{"compound": "LaPtI", "space_group": "P-3m1", "method": "HSE06+D3", "computed smallest direct gap [eV]": 1.540}
{"compound": "Au₂Ag₄In₃Sn", "space_group": "Amm2", "method": "DFT (PBEsol)", "density of states within about 0.4 eV of the Fermi level [states/eV per atom]": 0.283, "highest zone-centre vibration of the computed cell [cm⁻¹]": 152.7}
{"compound": "B2 CoAl", "system": "Cd at the Al position, 1-in-16 replacement", "method": "DFT (PBEsol)", "density of states within about 0.4 eV of the Fermi level [states/eV per atom]": 0.471}
{"compound": "(1 0 0) FePd₂Ni₅ surface", "space_group": "I4/mmm", "system": "3.6-Å-thick slab", "method": "r2SCAN meta-GGA", "computed band gap [eV]": 0.00}
{"compound": "ScCu₃Ga₂", "space_group": "P6₃/mmc", "method": "r2SCAN meta-GGA", "lattice constant a [Å]": 4.134, "lattice constant c [Å]": 11.69, "density [g/cm³]": 7.201, "mean distance to the nearest neighbour [Å]": 2.525, "shortest distance between two atoms [Å]": 2.457}
{"compound": "Y₃Ge₄", "space_group": "Cmcm", "method": "DFT-LDA", "remark": "doubtful: it includes the strain energy of another functional's geometry", "energy of formation [eV per atom]": -0.90}
{"compound": "MoVSn₂S₈", "space_group": "P3m1", "system": "Br at the S position (site 2 of 8), 1-in-32 replacement", "method": "r2SCAN+D3(BJ)", "remark": "doubtful: the average over energy may be far from the value at the Fermi level itself, and can even change the other way", "spin polarisation near the Fermi level [%]": 24.32}
{"compound": "CuCoS₂", "system": "(11-20) slab, around 12 Å in thickness, indices relative to the ordered structure's axes", "method": "HSEsol", "ionization potential [eV]": 6.28}
{"compound": "KCrS2", "space_group": "R3m", "system": "neutral O interstitial, 28-atom cell", "method": "DFT (PBEsol)", "net spin moment of the cell [μB]": 21, "largest spin moment on one atom [μB]": 2.831}
{"compound": "PrBi2O4Br", "space_group": "P4/mmm", "system": "neutral Br-on-Bi antisite, 32-atom cell, from the pure elements", "method": "SevenNet-l3i5 (machine-learned potential)", "defect formation energy [eV]": 7.13}
{"compound": "(1 0 0) FeCoGa surface", "space_group": "I4mm", "system": "4.3-Å-thick slab", "method": "r2SCAN meta-GGA", "work function [eV]": 3.91}
{"compound": "CdHg3S2Te2", "space_group": "Amm2", "system": "neutral S-on-Te antisite (next to 4 Hg), 32-atom cell, from the pure elements", "method": "PBEsol+D3", "remark": "doubtful: it includes the strain energy of another functional's geometry", "defect formation energy [eV]": -0.26}
{"compound": "Bi3AsS3", "space_group": "P21/m", "system": "(010) surface, 8.2 Å film", "method": "r2SCAN meta-GGA", "electron affinity [eV]": 4.30}
{"compound": "SrB₂MnO₆", "space_group": "R-3", "system": "neutral Sr monovacancy, 40-atom host supercell", "method": "r2SCAN+rVV10", "net spin moment of the cell [μB]": 10, "largest spin moment on one atom [μB]": 2.727}
{"compound": "NaScS₂", "space_group": "R-3m", "method": "TM", "computed smallest direct gap [eV]": 2.621}
{"compound": "(1 0 1) AuCu₈ surface", "space_group": "I4/mmm", "system": "9.9-Å-thick slab", "method": "PET-OMAD-S (machine-learned potential)", "surface energy [J/m²]": 1.78}
{"compound": "(1 1 0) Mg₂Y₂Cu surface", "space_group": "Ibam", "system": "11.5-Å-thick slab", "method": "r2SCAN meta-GGA", "density of states within about 0.2 eV of the Fermi level [states/eV per atom]": 1.009}
{"compound": "Cd₇HgSe₇Te", "space_group": "P3m1", "method": "MACE-MPA-0 (machine-learned potential)", "elastic constant C44 [GPa]": 11.38, "Poisson's ratio (Hill average)": 0.346}
{"compound": "GdSeO₃Cl", "space_group": "Pnma", "method": "r2SCAN meta-GGA", "net moment [μB per atom]": 1.17}
{"compound": "IrNi5", "space_group": "C2/m", "system": "(110) surface, 12.8 Å film", "method": "r2SCAN meta-GGA", "remark": "doubtful", "work function [eV]": 4.76}
{"compound": "(1 0 0) La₂OSe₂ surface", "space_group": "Cmc2₁", "system": "8.3-Å-thick slab", "method": "vdW-DF3-opt2", "computed smallest direct gap [eV]": 1.923}
{"compound": "HfNbMo₂N₄", "space_group": "P3m1", "method": "r2SCAN meta-GGA", "lattice constant a [Å]": 2.970, "lattice constant c [Å]": 11.06}
{"compound": "KAgF₄", "space_group": "I4/mcm", "system": "Cd at the Ag position, 1-in-4 replacement", "method": "HSE06 hybrid DFT", "lattice constant a [Å]": 5.951, "lattice constant c [Å]": 11.76, "change in volume per atom [%]": -0.005}
{"compound": "RuIrCu2Al8", "space_group": "C222", "system": "neutral Cu vacancy (next to 8 Al and 2 Ru), 36-atom cell, from the pure elements", "method": "HSE06 hybrid DFT", "remark": "doubtful: it includes the strain energy of another functional's geometry", "defect formation energy [eV]": 1.05}